With PET-OMat-S (machine-learned potential), we obtain for TaW₆Al [R3̄m, rhombohedral] an elastic constant C44 of 75.69 GPa, a VRH Poisson's ratio of 0.341, a longitudinal sound velocity vl (polycrystalline) of 4.724 km/s, a polycrystalline transverse sound velocity of 2.321 km/s and a Debye temperature from elastic constants of 306.5 K.
Calculations on Ti₃Te₂Se [R32, rhombohedral] with PET-OMat-S (machine-learned potential) yield an elastic constant C44 of 87.56 GPa, a VRH Poisson's ratio of 0.227, a longitudinal sound velocity vl (polycrystalline) of 5.262 km/s, a polycrystalline transverse sound velocity of 3.128 km/s and a Debye temperature from elastic constants of 379.3 K.
With PET-OMat-S (machine-learned potential), we obtain for CeGd₂In₃ [P4/mmm, tetragonal] an elastic constant C44 of 45.43 GPa, a VRH Poisson's ratio of 0.292, a longitudinal sound velocity vl (polycrystalline) of 2.860 km/s, a polycrystalline transverse sound velocity of 1.550 km/s and a Debye temperature from elastic constants of 170.6 K.
With SevenNet-l3i5 (machine-learned potential), we obtain for Sc5MnPd4 [P4/mmm] an elastic constant C44 of 26.18 GPa, a VRH Poisson's ratio of 0.399, a longitudinal sound velocity vl (polycrystalline) of 4.596 km/s, a polycrystalline transverse sound velocity of 1.887 km/s and a Debye temperature from elastic constants of 243.2 K.
Calculations on CdIn₂GeSb₄ [I4̄2m, tetragonal] with MACE-MPA-0 (machine-learned potential) yield an elastic constant C44 of 22.20 GPa, a VRH Poisson's ratio of 0.331, a longitudinal sound velocity vl (polycrystalline) of 3.424 km/s, a polycrystalline transverse sound velocity of 1.720 km/s and a Debye temperature from elastic constants of 176.6 K.
Calculations on AgAl5 [P4/mmm] with PET-OMat-S (machine-learned potential) yield an elastic constant C44 of 18.98 GPa, a VRH Poisson's ratio of 0.381, a longitudinal sound velocity vl (polycrystalline) of 5.086 km/s, a polycrystalline transverse sound velocity of 2.228 km/s and a Debye temperature from elastic constants of 293.5 K.
Calculations on NbMnGaC [P6̄m2, hexagonal] with PET-OMat-S (machine-learned potential) yield an elastic constant C44 of 114.6 GPa, a VRH Poisson's ratio of 0.236, a longitudinal sound velocity vl (polycrystalline) of 6.114 km/s, a polycrystalline transverse sound velocity of 3.595 km/s and a Debye temperature from elastic constants of 505.0 K.
Calculations on CaZnPH [R3̄m, rhombohedral] with MACE-MPA-0+D3(BJ) (machine-learned potential) yield an elastic constant C44 of 52.51 GPa, a VRH Poisson's ratio of 0.199, a longitudinal sound velocity vl (polycrystalline) of 6.129 km/s, a polycrystalline transverse sound velocity of 3.756 km/s and a Debye temperature from elastic constants of 488.1 K.
With PET-OMat-S (machine-learned potential), we obtain for CoB₂PbO₆ [R3̄, rhombohedral] an elastic constant C44 of 48.56 GPa, a VRH Poisson's ratio of 0.287, a longitudinal sound velocity vl (polycrystalline) of 5.715 km/s, a polycrystalline transverse sound velocity of 3.121 km/s and a Debye temperature from elastic constants of 471.6 K.
Calculations on Ti₇W₆ [R3̄m, rhombohedral] with SevenNet-l3i5 (machine-learned potential) yield an elastic constant C44 of 16.29 GPa, a VRH Poisson's ratio of 0.408, a longitudinal sound velocity vl (polycrystalline) of 4.435 km/s, a polycrystalline transverse sound velocity of 1.744 km/s and a Debye temperature from elastic constants of 226.8 K.
With MACE-MPA-0 (machine-learned potential), we obtain for Ba₂NiCu₃Si₂ [P3m1, trigonal] an elastic constant C44 of 9.12 GPa and a VRH Poisson's ratio of 0.298.
With r2SCAN, we obtain for MgHg₄STe₄ [I4̄m2, tetragonal] an elastic constant C44 of 15.93 GPa, a VRH Poisson's ratio of 0.363, a longitudinal sound velocity vl (polycrystalline) of 2.942 km/s, a polycrystalline transverse sound velocity of 1.363 km/s and a Debye temperature from elastic constants of 142.3 K.
With SevenNet-0 (machine-learned potential), we obtain for Cs4RbAuO2Se [P4/mmm] an elastic constant C44 of 5.64 GPa, a VRH Poisson's ratio of 0.303, a longitudinal sound velocity vl (polycrystalline) of 2.477 km/s, a polycrystalline transverse sound velocity of 1.316 km/s and a Debye temperature from elastic constants of 130.2 K.
With PET-OMat-S+D3(BJ) (machine-learned potential), we obtain for Ga2TeSe [P3m1] an elastic constant C44 of 10.62 GPa and a VRH Poisson's ratio of 0.241.
Calculations on Ti₃Co₄Ag [R3̄m, rhombohedral] (on the lattice of Ti3Co4Cu) with PET-OMat-S (machine-learned potential) yield an elastic constant C44 of 49.95 GPa, a VRH Poisson's ratio of 0.374, a longitudinal sound velocity vl (polycrystalline) of 5.938 km/s, a polycrystalline transverse sound velocity of 2.662 km/s and a Debye temperature from elastic constants of 385.4 K.
Calculations on Co₅AlCu [I4mm, tetragonal] with PET-OMat-S (machine-learned potential) yield an elastic constant C44 of 140.0 GPa, a VRH Poisson's ratio of 0.331, a longitudinal sound velocity vl (polycrystalline) of 5.647 km/s, a polycrystalline transverse sound velocity of 2.841 km/s and a Debye temperature from elastic constants of 422.7 K.
Calculations on MgPtO₃ [P6₃22, hexagonal] with MACE-MPA-0 (machine-learned potential) yield an elastic constant C44 of 28.83 GPa, a VRH Poisson's ratio of 0.318, a longitudinal sound velocity vl (polycrystalline) of 4.961 km/s, a polycrystalline transverse sound velocity of 2.565 km/s and a Debye temperature from elastic constants of 376.6 K.
With rigid-ion Morse (force field), we obtain for MnCr₂SnO₆ [R3, rhombohedral] an elastic constant C44 of 95.09 GPa, a VRH Poisson's ratio of 0.290, a longitudinal sound velocity vl (polycrystalline) of 7.391 km/s, a polycrystalline transverse sound velocity of 4.022 km/s and a Debye temperature from elastic constants of 603.4 K.
With MACE-MPA-0 (machine-learned potential), we obtain for Zr₆CSb [R3̄, rhombohedral] an elastic constant C44 of 35.78 GPa, a VRH Poisson's ratio of 0.327, a longitudinal sound velocity vl (polycrystalline) of 4.869 km/s, a polycrystalline transverse sound velocity of 2.470 km/s and a Debye temperature from elastic constants of 301.0 K.
With PET-OMat-S (machine-learned potential), we obtain for V₂MoNi [P4/mmm, tetragonal] an elastic constant C44 of 77.69 GPa, a VRH Poisson's ratio of 0.333, a longitudinal sound velocity vl (polycrystalline) of 6.086 km/s, a polycrystalline transverse sound velocity of 3.044 km/s and a Debye temperature from elastic constants of 428.4 K.
With r2SCAN, we obtain for MgCo₂ [Fd3̄m, cubic] an elastic constant C44 of 71.83 GPa, a maximum site-projected spin moment of 1.772 μB, a VRH Poisson's ratio of 0.295, a longitudinal sound velocity vl (polycrystalline) of 5.917 km/s, a polycrystalline transverse sound velocity of 3.192 km/s and a Debye temperature from elastic constants of 448.7 K.
Calculations on Zn2CrAl3O8 [R-3m] with PET-OMat-S (machine-learned potential) yield an elastic constant C44 of 85.27 GPa, a VRH Poisson's ratio of 0.274, a longitudinal sound velocity vl (polycrystalline) of 8.256 km/s, a polycrystalline transverse sound velocity of 4.607 km/s and a Debye temperature from elastic constants of 707.8 K.
Calculations on Pd₃Si [Pm3̄m, cubic] (on the lattice of Ni3Si) with r2SCAN yield an elastic constant C44 of 323.3 GPa, a VRH Poisson's ratio of 0.366, a longitudinal sound velocity vl (polycrystalline) of 8.830 km/s, a polycrystalline transverse sound velocity of 4.065 km/s and a Debye temperature from elastic constants of 624.8 K.
Calculations on Zr₃Nb₃Ge₂Si [P6̄2m, hexagonal] with SevenNet-0 (machine-learned potential) yield an elastic constant C44 of 38.09 GPa, a VRH Poisson's ratio of 0.384, a longitudinal sound velocity vl (polycrystalline) of 5.261 km/s, a polycrystalline transverse sound velocity of 2.286 km/s and a Debye temperature from elastic constants of 290.9 K.
Calculations on Cu₄AgAl₅ [P4/mmm, tetragonal] (on the lattice of Cu4NiAl5) with PET-OMat-S (machine-learned potential) yield an elastic constant C44 of 59.97 GPa and a VRH Poisson's ratio of 0.423.
With MACE-MPA-0 (machine-learned potential), we obtain for SrNi₂SiGe [I4mm, tetragonal] an elastic constant C44 of 45.93 GPa, a VRH Poisson's ratio of 0.232, a longitudinal sound velocity vl (polycrystalline) of 4.470 km/s, a polycrystalline transverse sound velocity of 2.640 km/s and a Debye temperature from elastic constants of 335.5 K.
With SevenNet-0 (machine-learned potential), we obtain for Nb7Mo [P4/mmm] an elastic constant C44 of 2.70 GPa, a VRH Poisson's ratio of 0.475, a longitudinal sound velocity vl (polycrystalline) of 4.878 km/s, a polycrystalline transverse sound velocity of 1.062 km/s and a Debye temperature from elastic constants of 137.9 K.
Calculations on Y₄CGa₂ [I4/mmm, tetragonal] with SevenNet-l3i5 (machine-learned potential) (remark: doubtful: it relaxed to a cell whose proportions differ from the given one's by over 8%) yield an elastic constant C44 of 14.26 GPa, a VRH Poisson's ratio of 0.320, a longitudinal sound velocity vl (polycrystalline) of 4.604 km/s, a polycrystalline transverse sound velocity of 2.368 km/s and a Debye temperature from elastic constants of 272.3 K.
With MACE-MPA-0 (machine-learned potential), we obtain for RbInBiH [P3m1] an elastic constant C44 of 11.09 GPa, a VRH Poisson's ratio of 0.293, a longitudinal sound velocity vl (polycrystalline) of 2.476 km/s, a polycrystalline transverse sound velocity of 1.339 km/s and a Debye temperature from elastic constants of 140.0 K.
Calculations on TaPd7 [I4/mmm] with GFN1-xTB (tight binding) yield an elastic constant C44 of 64.42 GPa, a VRH Poisson's ratio of 0.353, a longitudinal sound velocity vl (polycrystalline) of 4.331 km/s, a polycrystalline transverse sound velocity of 2.063 km/s and a Debye temperature from elastic constants of 279.1 K.
Calculations on InCdGaF₆ [P312, trigonal] with PET-MAD-S 1.6 (machine-learned potential) yield an elastic constant C44 of 8.87 GPa, a VRH Poisson's ratio of 0.385, a longitudinal sound velocity vl (polycrystalline) of 3.306 km/s, a polycrystalline transverse sound velocity of 1.429 km/s and a Debye temperature from elastic constants of 186.2 K.
Calculations on Mg₂FePtO₆ [R3̄, rhombohedral] with SevenNet-0 (machine-learned potential) yield an elastic constant C44 of 56.62 GPa, a VRH Poisson's ratio of 0.311, a longitudinal sound velocity vl (polycrystalline) of 6.078 km/s, a polycrystalline transverse sound velocity of 3.181 km/s and a Debye temperature from elastic constants of 475.9 K.